A neutral Mo_Nb center in trigonal Mo2Nb in P-3m1 (supercell size: 27 atoms) was studied in r2SCAN, where its density of states within about 0.4 eV of the Fermi energy equals 0.531 states/eV per atom. An As_Si center in A15 trichromium silicide (x_As = 25%) was studied in PW91, where its density of states within about 0.4 eV of the Fermi energy equals 0.750 states/eV per atom.